First-principles data

| Crystal | Symmetry | Case | Theory | Remark | Result |
|---|---|---|---|---|---|
| scandium interstitial in hydrogenated silicon nitride glass (SiN:H), 20 at.% hydrogen | - | charge +2, mean over cells' lowest sites | r²SCAN | the glass is a bond-switching model; the guest binds to a flaw of the glass in some cells | Bader charge of Sc 1.72 e; net spin moment 1 μB |
| amorphous mixed oxide of indium, gallium and zinc in the atomic proportions 5:1:3 | - | O atom (bonded to 1 Ga and 3 Zn; 3.16 Å from the defect) at an O vacancy holding one H (charge -1; as H on metal; the missing O was bonded to 2 In and 2 Zn; nearest metals Zn at 1.7 Å, Zn at 2.0 Å, In at 2.3 Å, In at 2.4 Å and Ga at 3.5 Å) | LAK on r2SCAN geometries | such values missed their lab check; a learned potential made the glass; it may ionize in a larger cell; metals trap two of the electrons, and in HSE06 such forms are almost never as stable as charge +1 | quadrupole coupling C_Q of ¹⁷O 3.27 MHz |
| Si3N4 on the polar faces of GaN | - | Si atom (bonded to 4 N at 1.77 to 1.91 Å; 3.5 Å from the defect's centre; 1.4 Å into the amorphous Si3N4 from the interface at the N face (000-1) of GaN) at interstitial H (charge +1; 0.2 Å into the amorphous Si3N4 from the interface at the N face (000-1) of GaN) in a stack | PBEsol ΔSCF on HSE06 geometries | atoms' shifts narrowly missed their lab check; one small model of the interface; the frozen core made Si's shifts 12% too large in test molecules | core-level Si 2p binding-energy shift (relative to the same atom without the defect) 0.28 eV; initial-state part of the Si 2p shift (relative to the same atom without the defect) 0.29 eV; final-state (screening) part of the Si 2p shift (relative to the same atom without the defect) -0.01 eV |
| dissociation of adsorbed HCHO into adsorbed CH2 and O on Ir(111) at an EtCp precoverage of 1.9 nm⁻² | - | 1.61 nm² cell | RPBE//rev-vdW-DF2 | any barrier to entering the layer is left out | energy of the transition state relative to the gas-phase reactant 1.17 eV |
| monoclinic hafnium oxide | #14 | Pb_{Hf}, charge +1, spin 1/2, about C1 symmetry, nucleus: O with 2 Hf at 2.14 to 2.17 Å and 1 Pb at 2.35 Å, with the most spin | PBEsol on HSE06 geometries | - | isotropic ¹⁷O hyperfine coupling a -15.0 MHz; axial ¹⁷O hyperfine coupling b (A∥ = a + 2b) -61.3 MHz; quadrupole coupling eQVzz/h of ¹⁷O -5.61 MHz; net spin on the atom (in its Voronoi cell) 0.427 electrons |
| molybdenite (molybdenum disulfide) | #194 | V_{S}–N_{S} pair, 2H polytype, at the measured lattice, charge 0, Cs but nearly C3v symmetry, local vibrational mode: the 2nd highest of 3 | HSE | - | harmonic wavenumber 687 cm-1 |
| monoclinic ZrO2 | P21/c | Ga on Zr's site, charge +2, spin 3/2, about C1 symmetry, nucleus: Zr with 7 O at 2.02 to 2.29 Å, 2.29 Å from the atom with the most spin | HSE | a lower, rearranged state exists; the isotropic part is numerically unsure by about 3 MHz; the isotropic part lacks core polarization | principal ⁹¹Zr hyperfine value (smallest in size) 5.52 MHz; principal ⁹¹Zr hyperfine value (middle in size) 6.21 MHz; principal ⁹¹Zr hyperfine value (largest in size) 6.66 MHz |
| tetragonal strontium titanate | - | Ru_{Ti}, charge +2, spin 1, about C1 symmetry, nucleus: O with 1 Ru at 1.88 Å, 1 Ti at 2.12 Å and 2 Sr at 2.70 to 2.73 Å, 1.88 Å from the atom with the most spin | DD-PBE0 on HSE06 geometries | some of the distortion may be the host's own | isotropic ¹⁷O hyperfine coupling a -2.83 MHz; axial ¹⁷O hyperfine coupling b (A∥ = a + 2b) -9.14 MHz; quadrupole coupling eQVzz/h of ¹⁷O -3.07 MHz; net spin on the atom (in its Voronoi cell) 0.094 electrons |
| gaseous LaO | - | name: lanthanum monoxide | binary-encounter-Bethe (BEB) theory on G0W0 levels//ωB97X-D3(BJ) | not checked against measurements | electron-impact ionization rate coefficient (Maxwellian electrons, kT = 2 eV) 3.3e-15 m³/s; electron-impact ionization rate coefficient (Maxwellian electrons, kT = 3 eV) 1.1e-14 m³/s; electron-impact ionization rate coefficient (Maxwellian electrons, kT = 5 eV) 3.6e-14 m³/s; electron-impact ionization rate coefficient (Maxwellian electrons, kT = 10 eV) 1.1e-13 m³/s |
| hydroxylated alpha-phase Al2O3 (0001) with 15.3 × 10¹⁴ bridging OH groups per cm² | - | Hf atom (in a molecule with no bond to the surface; bonded to 4 N) of intact adsorbed Hf(NEtMe)4, coverage 0.73 per nm² | HSE06 ΔSCF on r2SCAN+rVV10 geometries | not checked against measurements; less sure for a transition metal in a compound | core-level Hf 4f7/2 binding-energy shift (relative to Hf bonded to 4 N in gaseous Hf(NEtMe)4) -0.30 eV |
| zinc-blende boron nitride | - | B_{N}, charge +1, spin 1/2, about Cs symmetry, nucleus: N with 4 B at 1.55 to 1.57 Å, 2.54 Å from the atom with the most spin, mean of 2 alike | HSE | the ground state is unsure | isotropic ¹⁴N hyperfine coupling a 7.06 MHz; axial ¹⁴N hyperfine coupling b (A∥ = a + 2b) 2.49 MHz; quadrupole coupling eQVzz/h of ¹⁴N 0.23 MHz; field-gradient asymmetry η 0.32; net spin on the atom (in its Voronoi cell) 0.039 electrons; net s spin on the atom (in its PAW sphere) 0.003 electrons |
| zinc-blende gallium antimonide | #216 | Sr_{Ga} | r2SCAN+rVV10 with HSE06 band edges | an unsure finite-size correction; a charge may not be stable; unreliable, as a larger cell changes the relaxation energy greatly; this method missed its lab check on levels | relaxation energy (electron capture at charge 0) 0.48 eV |
| bare Ta(110) | - | ordered monolayer of the amine C18H39N (R-NH2 → RNH2*, R = octadecyl), 4.35 molecules per nm², 1 per cell | optB88-vdW on rev-vdW-DF2 geometries | not checked against measurements | reaction energy per molecule (from the uncoated surface and the gas, negative if favourable) -2.95 eV |
| gas-phase protonolysis TS for Ta(CH3O)5 + HCl → Ta(CH3O)4Cl + CH3OH | - | singlet path | ωB97X-D3(BJ) | - | H-O distance (forming bond) 1.19 Å; H-O Mayer bond order (forming bond) 0.43 |
| V_O–N complex near the o-Hf0.5Zr0.5O2(100)/a-SiO2 interface | - | 0.7 Å into the orthorhombic Hf0.5Zr0.5O2 from interface 1 | HISS | one site in one model; a lower state of another sort isn't counted; includes a wider rearrangement of the stack; not checked against measurements | binding energy (positive if bound) relative to a free N atom (charge +2 before and after) 1.81 eV; binding energy (positive if bound) relative to a free N atom (Fermi level at mid-gap of orthorhombic Hf0.5Zr0.5O2) 2.03 eV |
| Al3Zr | I4/mmm | free-standing 5.38 nm thick (001) film, D023 structure, 37 atomic layers, both faces Al-terminated and cut 2.14 Å above the next Al/Zr layer | PBEsol + non-self-consistent spin-orbit coupling on rescaled r2SCAN geometries | - | density of states at the Fermi level 0.319 states/(eV atom) |